Simulation summary

Ba2LaSnS5 (Cmc2_1)
functional: HSE06
calculated E_g^SOC: 0.00 eV

Y12SnSi4S28 (P1)
functional: r²SCAN
calculated E_g^SOC: 1.99 eV

Ba2CaPd3Sb4 (P-4m2)
functional: HSE06
calculated E_g^SOC: 0.00 eV

RhPd2Au (R-3m)
functional: r²SCAN
calculated E_g^SOC: 0.00 eV

Ba6IrCu2 (Pnnm)
functional: r²SCAN
calculated E_g^SOC: 0.00 eV

MoPt3 (I4/mmm)
functional: r²SCAN
calculated E_g^SOC: 0.00 eV

BaPd2Sn (Pmmn)
functional: r²SCAN
calculated E_g^SOC: 0.00 eV

La2RhIrP2O2 (P-4m2)
functional: HSE06
calculated E_g^SOC: 0.00 eV

Pt2Cu3Zn6 (P1)
functional: r²SCAN
calculated E_g^SOC: 0.00 eV

LaYbSe3 (Cmcm)
functional: r²SCAN+rVV10
calculated E_g^SOC: 0.00 eV

Zr3Ti3GaSb2 (P-62m)
functional: r²SCAN
calculated E_g^SOC: 0.00 eV

Na3Cr2PaSe6 (C2/m)
functional: r²SCAN
calculated E_g^SOC: 0.00 eV

Ba2Pd5Sn3 (Ibam)
functional: r²SCAN
calculated E_g^SOC: 0.00 eV

Y4IrGa12 (Im-3m)
functional: r²SCAN
calculated E_g^SOC: 0.00 eV

InGa6Sn2 (C2/m)
functional: r²SCAN
calculated E_g^SOC: 0.00 eV

LaScW2C3 (Cm)
functional: r²SCAN
calculated E_g^SOC: 0.00 eV

RuIr (Pmma)
functional: r²SCAN
calculated E_g^SOC: 0.00 eV

SnP (P-3m1)
functional: r²SCAN+rVV10
calculated E_g^SOC: 0.00 eV

Na3Pt10Si5 (R32)
functional: r²SCAN
calculated E_g^SOC: 0.00 eV

Sr2Au4Ge3Sb (P-4m2)
functional: r²SCAN
calculated E_g^SOC: 0.00 eV

Ba2Pt4ZnAs3 (P-4m2)
functional: r²SCAN
calculated E_g^SOC: 0.00 eV

HfZr2Ni2Pd2P4 (Pm)
functional: HSE06
calculated E_g^SOC: 0.00 eV

Mg6CdZnO8 (P4/mmm)
functional: HSE06
calculated E_g^SOC: 2.96 eV

Li4GaAl3O8 (R-3m)
functional: HSE06
calculated E_g^SOC: 7.47 eV